ordered TiGa0.25Al0.75 (space group Pmmm, orthorhombic) by PBE => average volume per atom 16 Å³/atom